Sc₃NiAu₂Zn₃ intermetallic in P-62m
functional: r²SCAN
energy of formation: -0.60 eV per atom

Ta₄WMn intermetallic in P4/mmm
functional: r²SCAN
energy of formation: -0.06 eV per atom

potassium copper cadmium fluoride (K₂Cu₃CdF₁₂) in R-3m
functional: r²SCAN
energy of formation: -2.19 eV per atom

Ca₅AgZn₄ intermetallic in P4/mmm
functional: r²SCAN
energy of formation: -0.24 eV per atom

Ba2Pt2Al in R-3m
functional: r²SCAN+rVV10
energy of formation: -0.81 eV per atom

sodium yttrium manganese selenide (Na₃Y₂MnSe₆) in C2/m
functional: r²SCAN
energy of formation: -1.62 eV per atom

Ca3Al in Cmcm
functional: r²SCAN
energy of formation: -0.12 eV per atom

rubidium lead fluoride (Rb₂PbF₆) in P-3m1
functional: r²SCAN
energy of formation: -2.64 eV per atom

calcium manganese oxide (Ca₄Mn₄O₁₁) in P2₁
functional: r²SCAN+U
energy of formation: -2.56 eV per atom

NbSe2 in P63mc
functional: r²SCAN+rVV10
energy of formation: -1.01 eV per atom

RuCu₅Zn₆ intermetallic in Immm
functional: r²SCAN
energy of formation: -0.09 eV per atom

Mg₂Rh₉Ir intermetallic in P4/mmm
functional: r²SCAN
energy of formation: -0.14 eV per atom

La₃Ni₂Ga intermetallic in P2₁/c
functional: r²SCAN
energy of formation: -0.37 eV per atom

strontium technetium manganese phosphide (SrTcMnP₂) in I-4m2
functional: r²SCAN
energy of formation: -0.91 eV per atom

Ga2TeSeS in Cc
functional: r²SCAN+rVV10
energy of formation: -0.58 eV per atom

Ac2ZnCoO6 in R-3
functional: r²SCAN+U
energy of formation: -2.60 eV per atom

SrAuIn₂ intermetallic in P2₁/m
functional: r²SCAN
energy of formation: -0.56 eV per atom

BaLa4Cu5O12 in P4/m
functional: r²SCAN
energy of formation: -2.31 eV per atom

Tm₂Te₄O₁₁ in C2/c
functional: r²SCAN
energy of formation: -2.02 eV per atom

K2SnP2O7 in P21/c
functional: r²SCAN
energy of formation: -2.31 eV per atom

cesium platinum chloride (Cs₂PtCl₄) in P4/mmm
functional: r²SCAN+rVV10
energy of formation: -1.65 eV per atom

cesium sodium chloride (Cs₂NaCl₃) in Cmcm
functional: r²SCAN+rVV10
energy of formation: -2.23 eV per atom

Co₃Ni₅ intermetallic in P2/m
functional: r²SCAN
energy of formation: 0.00 eV per atom

K₂S₂O₆ in P321
functional: r²SCAN
energy of formation: -1.78 eV per atom
observed: formation enthalpy -418.62 kcal/mol (298 K)

La₂MgZn₄Ga₃ intermetallic in P-4m2
functional: r²SCAN
energy of formation: -0.52 eV per atom

PtIn₆Bi₂ intermetallic in P-62m
functional: r²SCAN+rVV10
energy of formation: -0.14 eV per atom

Sc₂NiGa₂ intermetallic in Amm2
functional: r²SCAN
energy of formation: -0.63 eV per atom

palladium bismuth antimonide (Pd₆BiSb) in P4/mmm
functional: r²SCAN
energy of formation: -0.28 eV per atom

cesium silver bromide (Cs₂Ag₂Br₅) in P4/mmm
functional: r²SCAN+rVV10
energy of formation: -1.14 eV per atom

Ca₂Pt₅Ga₄ intermetallic in Fmmm
functional: r²SCAN
energy of formation: -0.91 eV per atom

C₉H₁₇NO₂ in P-1
functional: r²SCAN+rVV10
energy of formation: -0.30 eV per atom

C10H8Br2CuI2N2 in C2/c
functional: r²SCAN+rVV10
energy of formation: -0.01 eV per atom